DFT results

Calculations on Zr$_{2}$SiGe(010) (P2$_{1}$/m) (t$_{film}$ = 7.7 Å) with SevenNet-l3i5 (machine-learned potential) yield a surface energy of 1.51 J/m2. With PW91, we obtain for ZrTi$_{2}$C (P6$_{3}$/mmc) (remark: doubtful: it includes the strain energy of another functional's geometry) a formation energy per atom of -0.51 eV atom⁻¹. With DFT-PBEsol, we obtain for Cd$_{2}$ZnS$_{3}$(100) (C2) (t$_{film}$ = 12.0 Å) an electron affinity (EA) of 4.34 eV. With DFT (LDA), we obtain for the (10-10) surface of ZnTe (P63mc) (11.1 Å film) an electron affinity (EA) of 3.95 eV. In the lab, ZnTe (F-43m) shows an electron affinity of 3.5 eV (approximate value). Calculations on a 2D slab of W$_{2}$MoS$_{6}$ (Cm) (1-layer) with WC yield an electron affinity (EA) of 4.07 eV. With DFT-PBE, we obtain for the neutral $\mathrm{Vac_{Ge}}$ defect in GeSiO$_{4}$ (P$\bar{4}$2$_{1}$m) (cell size N$_{atoms}$ = 24) (remark: doubtful: the moment doesn't fit the electron count, so bands are partly filled on this k-mesh) a computed maximum bandgap in the neighbourhood of the Fermi energy of 2.969 eV and a computed highest occupied to lowest unoccupied eigenvalue gap of 0.000 eV. Calculations on GaAl$_{2}$(001) (C2/c) (t$_{film}$ = 11.5 Å) with MS2 yield a work function Φ of 4.17 eV. Calculations on K$_{4}$ZnP$_{2}$ (R$\bar{3}$m) with hybrid DFT (HSE06) yield a computed maximum bandgap in the neighbourhood of the Fermi energy of 1.754 eV and a computed highest occupied to lowest unoccupied eigenvalue gap of 1.754 eV.